{"formula": "tetragonal BaZnAsF", "sg": "P4/nmm", "case": "electron carriers", "xc": "r²SCAN with spin–orbit coupling", "remark": "The undoped crystal's own electrons and holes change the coefficient by 10 μV/K or more up to 10¹⁸ per cm³ at 600 K and up to 10¹⁹ at 900 K, and the second set's often at heavier doping and lower temperature too. Those values hang on the gap, and on giving electrons and holes the same relaxation time. r2SCAN usually makes a gap too narrow. HSE06 gives these bands a gap of 0.91 eV", "absolute Seebeck coefficient S(T = 900 K) at doping level N = 1e+18 cm⁻³ [μV K⁻¹]": -188, "absolute Seebeck coefficient S(T = 900 K) at doping level N = 1e+19 cm⁻³ [μV K⁻¹]": -273, "absolute Seebeck coefficient S(T = 900 K) at doping level N = 1e+20 cm⁻³ [μV K⁻¹]": -122}
{"formula": "orthorhombic Mg₂CdSeS₂", "sg": "Cmc2₁", "xc": "r²SCAN+rVV10", "computed energy gap [eV]": 2.93}